Calculated properties

crystal, symmetry, case, theory, remark, result, experimental value
rhombohedral CsPd2S3, "R-3m, no. 166", (0001)-oriented surface, r2SCAN+rVV10, -, ionization potential (IP) 3.28 eV, -
orthorhombic Ca4Ga6O14, "Fmm2, no. 42", (100)-oriented surface, r2SCAN, perhaps lowered by a distortion, γ_surf 1.11 J m⁻², -
tetragonal LuN4Pa3, "P4/nmm, no. 129", -, r2SCAN, -, total magnetic moment per atom 0.00 μB per atom, -
Li11Ti24N36, Cmm2, -, r2SCAN, -, total magnetic moment per atom 0.00 μB per atom, -
orthorhombic GeO3Zn, "Pnma, no. 62", -, HISS, -, calculated HISS band gap 5.12 eV; calculated difference between the lowest direct and fundamental band gaps (E_dir − E_g) in HISS 0.00 eV, -
BaIrSn, P4/nmm, -, r2SCAN+rVV10, -, cell volume per atom 27.9 Å³ per atom, -
orthorhombic N4SiSnZn2, "Pmn2_1, no. 31", -, HSE06, -, cell volume per atom 11.7 Å³ per atom, -
triclinic O41Te20, "P1, no. 1", -, "derived from HSE06, and from the study of self-trapping (r2SCAN, with the carrier's self-interaction removed)", -, calculated band gap minus the self-trapped hole level depth 1.63 eV, -
NdCoSi, P4/nmm, -, r2SCAN+rVV10, 4f moments left out, total magnetic moment per atom 0.00 μB per atom, -
monoclinic Al3MoO6, "P2_1/m, no. 11", -, r2SCAN+U, -, density 4.37 g/cm3; energy relative to competing phases 37 meV per atom, -
trigonal Ge3O8Ti, "P3_121, no. 152", -, HSE06, -, calculated VBM–CBM gap 5.90 eV, -
cubic BaO6Ta2, "Fm-3m, no. 225", (110)-oriented surface, r2SCAN, -, γ_surf 3.33 J m⁻², -
monoclinic CrGaO3, "C2/c, no. 15", (201)-oriented surface, r2SCAN+U, -, γ_surf 1.38 J m⁻², -
tetragonal Mo2N, -, "(001)-oriented surface, slab: large", r2SCAN, -, adsorption energy of CO calculated with the r²SCAN functional -1.73 eV, -
monoclinic O4Tl2W, "C2, no. 5", -, r2SCAN+rVV10, -, cell volume per atom 18.8 Å³ per atom, -
hexagonal LaSi2, "P6/mmm, no. 191", (11-22)-oriented surface, r2SCAN, -, workfunction 3.55 eV, -
trigonal Ga2Lu3O18ScSr9, "P-3c1, no. 165", (11-21)-oriented surface, r2SCAN, may be polar, γ_surf 1.29 J m⁻², -
monoclinic Nb2O5, "C2/c, no. 15", -, r2SCAN, -, formation energy per atom -2.87 eV atom⁻¹, Nb2O5 (phase not stated): formation enthalpy = -442 kcal/mol
triclinic Bi12MoSb11Te36, "P1, no. 1", -, r2SCAN+rVV10, -, shear modulus 20 GPa; elastic modulus 50 GPa, -
hexagonal Cu5N18Zr12, "P-62m, no. 189", (0001)-oriented surface, r2SCAN, -, γ_surf 0.85 J m⁻², -
hexagonal AuCuGa, "P-62m, no. 189", "(10-11)-oriented surface, slab: large", r2SCAN, -, adsorption energy of CO calculated with the r²SCAN functional -0.69 eV, -
orthorhombic EuLaN3, "Cmcm, no. 63", (001)-oriented surface, r2SCAN, -, γ_surf 0.69 J m⁻², -
triclinic Ca4N4Re, "P-1, no. 2", -, HSE06, -, calculated VBM–CBM gap 0.77 eV, -
monoclinic CuGaSiTe4, "Pc, no. 7", -, r2SCAN+rVV10, -, incompressibility 39 GPa, -
Pd2PtGe, Pnma, -, r2SCAN, -, shear modulus 44 GPa; elastic modulus 122 GPa, -
(AsF5)15(COF4), Cm, -, HSE06, -, calculated VBM–CBM gap 5.62 eV, -
tetragonal Ga8Ti3Zn, "P4/mmm, no. 123", -, r2SCAN, -, shear modulus 44 GPa; elastic modulus 117 GPa, -
triclinic Au12C21Si2Ti28, "P1, no. 1", -, r2SCAN, -, cell volume per atom 12.7 Å³ per atom, -
orthorhombic AgGeInS4, "Pna2_1, no. 33", (110)-oriented surface, r2SCAN, -, ionization potential (IP) 5.87 eV, -
triclinic Al3NiO10Si2, "P-1, no. 2", -, HSE06, -, calculated smallest direct gap 2.92 eV, -
hexagonal Al6B2Re3Sc, "P6/mmm, no. 191", -, r2SCAN, -, total magnetic moment per atom 0.00 μB per atom, -
tetragonal GeSc4Se3, "I4/mmm, no. 139", -, r2SCAN, -, E_surf for the lowest-energy termination of the most easily formed face 0.61 J m⁻²; work function of the most stable termination of the lowest-energy surface 3.23 eV, -